First-principles data

WAl3 (C2/m) / r2SCAN / C11 321 GPa / C12 111 GPa / C13 54.8 GPa / C22 266 GPa / C23 95.9 GPa / C33 302 GPa
Ag4SbTe (P4/mmm), 121Sb Mössbauer spectroscopy / r2SCAN / Sb Mössbauer isomer shift with respect to InSb 0.32 mm/s / Sb Mössbauer quadrupole coupling constant e²qQ 3.45 mm/s / principal EFG component V_zz at the Sb site -7.88 ×10²¹ V/m² / Sb quadrupolar asymmetry parameter η_Q 0.00